Computed values

the gas-phase dissociative electron attachment e⁻ + Mo(EtCp)2H2 → Mo(EtCp)H2 + EtCp⁻ / B2GP-PLYP-D3(BJ)//ωB97X-D3(BJ) (remark: not checked against measurements) / thermochemical threshold at 0 K 3.77 eV
gas-phase dissociative ionization e⁻ + Te(SiMe3)Cl → Te(SiMe3)⁺ + Cl + 2 e⁻ / PBE0-D3(BJ)//ωB97X-D3(BJ) (remark: not checked against measurements) / thermochemical threshold at 0 K 10.51 eV
gas-phase dissociative electron attachment e⁻ + SiH3(NHMe) → SiH2(NHMe) + H⁻ / r²SCAN-D4//ωB97X-D3(BJ) (remark: not checked against measurements) / thermochemical threshold at 0 K 2.92 eV
the gas-phase dissociative ionization e⁻ + SnH(NH2) → Sn(NH2)⁺ + H + 2 e⁻ / PBE0-D3(BJ)//ωB97X-D3(BJ) (remark: not checked against measurements) / thermochemical threshold at 0 K 9.23 eV
the gas-phase dissociative ionization e⁻ + ZrF2(NMe2) → ZrF(NMe2) + F⁺ + 2 e⁻ / PBE0-D3(BJ)//ωB97X-D3(BJ) (remark: not checked against measurements; a ground state's spin is unsure) / thermochemical threshold at 0 K 24.29 eV
gas-phase ion-pair formation e⁻ + Zr(MeCp)2Me → Zr(MeCp)2⁺ + CH3⁻ + e⁻ / PBE0-D3(BJ)//ωB97X-D3(BJ) (remark: not checked against measurements) / thermochemical threshold at 0 K 7.96 eV
gas-phase dissociative ionization e⁻ + GaF3(thf) → GaF2(thf)⁺ + F + 2 e⁻, thf: tetrahydrofuran / PBE0-D3(BJ)//ωB97X-D3(BJ) (remark: not checked against measurements) / thermochemical threshold at 0 K 12.21 eV
gas-phase dissociative electron attachment e⁻ + NiCl2(SMe2) → NiCl(SMe2)⁻ + Cl / ωB97M-V//ωB97X-D3(BJ) (remark: not checked against measurements; the double hybrid and the other functionals disagree) / thermochemical threshold at 0 K 2.73 eV
the gas-phase dissociative ionization e⁻ + ZrH3Cl → ZrH2Cl⁺ + H + 2 e⁻ / ωB97M-V//ωB97X-D3(BJ) (remark: not checked against measurements) / thermochemical threshold at 0 K 10.53 eV
dissociative electron capture by gaseous BH2(NH2) to give BH(NH2)⁻ and atomic hydrogen / ωB97M-V//ωB97X-D3(BJ) (remark: not checked against measurements) / thermochemical threshold at 0 K 4.67 eV
the gas-phase dissociative electron attachment e⁻ + GeCl2(NEtMe) → GeCl(NEtMe) + Cl⁻ / B2GP-PLYP-D3(BJ)//ωB97X-D3(BJ) (remark: not checked against measurements) / thermochemical threshold at 0 K -1.56 eV
electron-impact ion-pair formation from gas-phase SbFBr2 giving SbBr2⁺ and F⁻ / PBE0-D3(BJ)//ωB97X-D3(BJ) (remark: not checked against measurements) / thermochemical threshold at 0 K 9.27 eV
gas-phase dissociative electron attachment e⁻ + V(OMe)2 → V(OMe) + OCH3⁻ / r²SCAN-D4//ωB97X-D3(BJ) (remark: not checked against measurements) / thermochemical threshold at 0 K 3.24 eV
gas-phase dissociative ionization e⁻ + Ga(dmae) → Ga + dmae⁺ (rearranged) + 2 e⁻, dmae: 2-dimethylaminoethoxo / B2GP-PLYP-D3(BJ)//ωB97X-D3(BJ) (remark: not checked against measurements) / thermochemical threshold at 0 K 9.34 eV
the gas-phase dissociative ionization e⁻ + RhHCl → RhCl⁺ + H + 2 e⁻ / ωB97M-V//ωB97X-D3(BJ) (remark: not checked against measurements) / thermochemical threshold at 0 K 11.48 eV
loss of Br⁻ from MgBr(NH2) on gas-phase electron attachment to leave neutral Mg(NH2) / r²SCAN-D4//ωB97X-D3(BJ) (remark: not checked against measurements) / thermochemical threshold at 0 K 0.88 eV